monoclinic Ta2Mo (100) in C2/m, 4.0 Å film
functional: r2SCAN+SOC
remark: doubtful: it includes the strain energy of another functional's geometry
surface energy: 3.12 J/m2

tetragonal Sr4PbO5 in I4, neutral copper at an interstitial site (Cu(i)), 30-atom cell, from the pure elements
functional: SevenNet-0 (machine-learned potential)
defect formation energy: 3.33 eV